DFT results

formula  case  theory  remark  result
polar orthorhombic ZrO2 (space group Pca2₁)  ε_biax = -1%, (111) film, monodomain, axes: 1 long, 3 along P (P = 0 in fluorite)  GGA-PBEsol  not checked against measurements  piezoelectric modulus d33,f of a laterally clamped film along the surface normal -2.74 pm/V
Ca and Si co-doped wurtzite GaN (16.7% and 16.7% of cation sites, respectively)  (0001)-oriented film at -2% biaxial strain, single Ga32Ca8Si8N48 special quasirandom structure, monodomain  r2SCAN meta-GGA  the same calculation in r2SCAN+rVV10 missed its lab check; functionals disagree widely  piezoelectric modulus d33,f of a laterally clamped film along the surface normal 0.62 pm/V
polar o-phase (Pca21) Hf0.5Zr0.5O2 containing uncompensated O vacancies at a site concentration of 1.56%  (111)-oriented film, ε = +2% (biaxial), one Hf16Zr16O63 special quasirandom structure, monodomain, x1 along the long cell axis, x3 along P referenced to fluorite  r2SCAN meta-GGA  not checked against measurements  piezoelectric modulus d33,f of a laterally clamped film along the surface normal -1.57 pm/V
w-GaN:La with La at 33.3% of cation sites  (0001)-oriented film at -1% biaxial strain, single Ga32La16N48 special quasirandom structure, monodomain  GGA-PBEsol  the same calculation in r2SCAN+rVV10 missed its lab check  piezoelectric modulus d33,f of a laterally clamped film along the surface normal 3.20 pm/V
Sc-doped polar orthorhombic ZrO2 (Pca2₁) with Sc on 6.25% of cation sites and charge-compensating vacancies on 1.56% of O sites  (001)-oriented film, ε = +3% (biaxial), one Zr30Sc2O63 special quasirandom structure, monodomain, x1 along the long cell axis, x3 along P referenced to fluorite  r2SCAN+rVV10  not checked against measurements  piezoelectric modulus d33,f of a laterally clamped film along the surface normal -7.26 pm/V
polar orthorhombic (Pca21) Hf0.5Zr0.5O2 with Ti on 12.5% of the cation sites  stress-free, one quasi-random Hf14Zr14Ti4O64 cell, single domain, axis 1 the long one and 3 along the polarization as counted from fluorite  GGA-PBEsol  not checked against measurements; functionals disagree widely  effective piezoelectric coefficient d33,f of a clamped film along c -5.93 pm/V
Pca2₁ HfO2 with Ga on 12.5% and Nb on 12.5% of the cation sites  fully relaxed (zero stress), one Hf24Ga4Nb4O64 SQS realization, single ferroelectric domain, Voigt axes 1 ∥ long lattice vector and 3 ∥ P counted from fluorite  GGA-PBEsol  not checked against measurements; functionals disagree widely  effective piezoelectric coefficient d33,f of a clamped film along c -4.78 pm/V
La-doped polar orthorhombic ZrO2 (Pca2₁) with La on 6.25% of cation sites and charge-compensating vacancies on 1.56% of O sites  (111)-oriented film, ε = +1% (biaxial), one Zr30La2O63 special quasirandom structure, monodomain, x1 along the long cell axis, x3 along P referenced to fluorite  r2SCAN+rVV10  not checked against measurements  piezoelectric modulus d33,f of a laterally clamped film along the surface normal -2.60 pm/V